Computed values

## gas-phase dissociative electron attachment e⁻ + InMe(NH3) → InMe⁻ + NH3
r2SCAN-D4//ωB97X-D3(BJ) results
remark: not checked against measurements
thermochemical threshold Eth(0 K): 0.07 eV

## gas-phase dissociative ionization e⁻ + Ru(Me-amd)(CO)2 → Ru(Me-amd)(CO)⁺ + CO + 2 e⁻, Me-amd: N,N'-dimethylacetamidinato
r2SCAN-D4//ωB97X-D3(BJ) results
remark: not checked against measurements
thermochemical threshold Eth(0 K): 9.03 eV

## gas-phase ion-pair formation e⁻ + CF3CF=CHF → CHF=CF⁻ + CF3⁺ + e⁻, parent molecule: (Z)-1,2,3,3,3-pentafluoropropene
r2SCAN-D4//ωB97X-D3(BJ) results
remark: not checked against measurements
thermochemical threshold Eth(0 K): 11.68 eV

## the gas-phase dissociative electron attachment e⁻ + CH2(SiCl3)2 → SiCl3CHSiCl3 + H⁻, parent molecule: bis(trichlorosilyl)methane
r2SCAN-D4//ωB97X-D3(BJ) results
remark: not checked against measurements
thermochemical threshold Eth(0 K): 3.37 eV

## the gas-phase ion-pair formation e⁻ + MoCl3Br → MoCl3⁺ + Br⁻ + e⁻
PBE0-D3(BJ)//ωB97X-D3(BJ) results
remark: not checked against measurements
thermochemical threshold Eth(0 K): 8.56 eV

## gas-phase ion-pair formation e⁻ + TeMe(NHMe) → Te(NHMe)⁺ + CH3⁻ + e⁻
r2SCAN-D4//ωB97X-D3(BJ) results
remark: not checked against measurements; a ground state's spin is unsure
thermochemical threshold Eth(0 K): 9.76 eV

## gas-phase electron-impact dissociative ionization e + In(NCO)₂ → In(NCO)⁺ + NCO + 2e
PBE0-D3(BJ)//ωB97X-D3(BJ) results
remark: not checked against measurements
thermochemical threshold Eth(0 K): 11.07 eV

## electron-impact cracking of SeO(OH) gas to Se(OH)⁺ + O + 2e⁻
r2SCAN-D4//ωB97X-D3(BJ) results
remark: not checked against measurements
thermochemical threshold Eth(0 K): 13.42 eV

## gas-phase dissociative ionization e⁻ + AlCl(NMe3) → AlCl⁺ + NMe3 + 2 e⁻
r2SCAN-D4//ωB97X-D3(BJ) results
remark: not checked against measurements
thermochemical threshold Eth(0 K): 9.64 eV

## the gas-phase dissociative electron attachment e⁻ + AlClI → AlCl⁻ + I
PBE0-D3(BJ)//ωB97X-D3(BJ) results
remark: not checked against measurements
thermochemical threshold Eth(0 K): 1.48 eV

## the gas-phase dissociative electron attachment e⁻ + HfF3(OH) → HfF3⁻ + OH
PBE0-D3(BJ)//ωB97X-D3(BJ) results
remark: not checked against measurements
thermochemical threshold Eth(0 K): 4.49 eV

## the gas-phase dissociative ionization e⁻ + SiHCl2 → SiHCl + Cl⁺ + 2 e⁻
CCSD(T)//ωB97X-D3(BJ) results
remark: not checked against measurements
thermochemical threshold Eth(0 K): 16.19 eV